r2SCAN+rVV10 run on H2S on mono-F-terminated Si(100)-(2×1), both dimer atoms carrying one F each, coverage 0.85 per nm², intact finished: nearest nonbonded approach of adsorbate S to surface F = 2.99 Å, maximum adsorption-induced S–H bond length change = 0.001 Å